First-principles data

Mg3Y3CuSi2 (P-62m), neutral Mg-on-Si antisite, 27-atom cell, from the pure elements
functional: OFR2
remark: doubtful: it includes the strain energy of another functional's geometry
defect formation energy: 2.41 eV